First-principles data

| crystal | space group | functional | remark | enthalpy of mixing ΔH$_{mix}$ from the Fm-3m end members ZrN and NbN [meV/atom] |
|---|---|---|---|---|
| zirconium niobium nitride (ZrNbN$_2$) | P4/mmm | LDA | doubtful: it includes the strain energy of another functional's geometry | 3.834 |